First-principles data

r2SCAN+SOC predicts that Na4PoSe in P4/mmm has a SOC-induced valence-band spin splitting of 0.00 meV, a k-linear spin-splitting coefficient of the valence band of 0.00 eV Å, a spin splitting of the conduction band of 0.00 meV and a k-linear conduction-band spin-splitting coefficient of 0.00 eV Å.
r2SCAN+rVV10 shifted to the HSE06 gap predicts that GeSbSe in C2/m has a static refractive index n(0) of 3.59, a clamped-ion dielectric permittivity ε(∞) of 12.9, a real part of the complex refractive index at 589 nm of 4.07, a long-wavelength birefringence of 0.490, an optical birefringence at 589 nm of 0.658 and a direct absorption edge (α = 1 μm⁻¹) of 1.16 eV.
r2SCAN+SOC gives FePd2 in I4/mmm a MCA constant of -1.28 MJ/m³, a MAE of -0.35 meV per magnetic atom and a spin-only saturation magnetization μ₀M_s of 1.08 T.
r2SCAN+U shifted to the HSE06 gap gives barium iron plutonium oxide (Ba4FePu3O12) in P-1 a static refractive index n(0) of 2.17, a clamped-ion dielectric permittivity ε(∞) of 4.72, a real part of the complex refractive index at 589 nm of 2.31, a long-wavelength birefringence of 0.106, an optical birefringence at 589 nm of 0.182 and a direct absorption edge (α = 1 μm⁻¹) of 2.47 eV.
HSE06 predicts that magnesium manganese sulfide (MgMn2S4) in Imma has a computed band gap of 0.73 eV.
r²SCAN predicts that SrEuTl2 in P4/mmm has a λ at the reflectance dip of 580 nm and a R_min at the reflectivity dip of 60 %.
r²SCAN predicts that thorium ruthenium hydride (ThRuH3) in Cmcm has an unscreened Drude plasma frequency ħω_p of 3.51 eV, a lowest of the three principal unscreened plasma energies of 0.74 eV, a lowest plasmon energy ħω_pl of 12.83 eV, a solar absorptance of an opaque sample of 54 %, a daylight transmission at 10 nm thickness of 33 % and a width of the energy range where the principal components of Re ε differ in sign of 1.17 eV.
r²SCAN gives La2Ag4GaAl3 intermetallic in P-4m2 an electronic density of states at the Fermi level N(EF) of 0.62 per eV per atom.